At the PBEsol level, the (001) ZnSi₂O₅ surface in Cmcm (14.6 Å thick film) shows an E_surf of 0.89 J/m2.

At the PBEsol level, the (001) intermetallic CeRuSn surface in C2/m (14.4 Å thick film) shows an E_surf of 1.32 J/m2.

According to PBEsol, the (100) surface of Zr3TaN2 in Cmcm (11.4 Å film) has an E_surf of 2.46 J/m2.

According to SevenNet-l3i5 (machine-learned potential), the (100) intermetallic ZrTiAg surface in P4/nmm (10.4 Å thick film) has an E_surf of 1.34 J/m2.

At the PET-OMAD-S (machine-learned potential) level, the (101) intermetallic La₄PdZn surface in P4/mcc (4.7 Å thick film) shows an E_surf of 0.68 J/m2.

At the HSE06 level, the (110) intermetallic Zr₅Mo surface in P4/mmm (7.0 Å thick film) (remark: doubtful: it includes the strain energy of another functional's geometry) shows an E_surf of 1.62 J/m2.

According to r2SCAN, the (100) Ba₂InO₃Br surface in P4/nmm (10.6 Å thick film) has an E_surf of 0.73 J/m2.

According to HSE06, the (010) intermetallic MgPdGa surface in Pnma (4.2 Å thick film) (remark: doubtful: it includes the strain energy of another functional's geometry) has an E_surf of 1.13 J/m2.

At the PET-OMAD-S (machine-learned potential) level, the (100) surface of Ta2Mo in C2/m (16.0 Å film) shows an E_surf of 3.08 J/m2.

At the r2SCAN level, a (110) slab of strontium nickel silicide (SrNiSi) in P2₁3 (8.8 Å thick film) shows an E_surf of 1.09 J/m2.

According to PBEsol+SOC, a (100) slab of lanthanum ruthenium iron silicide (LaRuFeSi₂) in I4̄m2 (4.1 Å thick film) has an E_surf of 2.02 J/m2.

According to HISS, the (110) intermetallic AuZn₄Ga surface in P4/mmm (4.8 Å thick film) (remark: doubtful: it includes the strain energy of another functional's geometry) has an E_surf of 0.53 J/m2.

At the MACE-MPA-0 (machine-learned potential) level, the (110) intermetallic Sc₅Ru₄Ga surface in P4/mmm (9.1 Å thick film) shows an E_surf of 1.68 J/m2.

At the PBEsol level, the (0001) intermetallic Ag₃InGa₃ surface in P6₃/mmc (9.5 Å thick film) shows an E_surf of 0.58 J/m2.

At the HSE06 level, the (110) intermetallic FeCu₈ surface in I4/mmm (10.7 Å thick film) (remark: not the ground state; doubtful: it includes the strain energy of another functional's geometry) shows an E_surf of 1.30 J/m2.

According to HSE06, the (110) surface of CoCr2Te4 in C2/m (11.2 Å film) (remark: doubtful: it includes the strain energy of another functional's geometry) has an E_surf of 0.62 J/m2.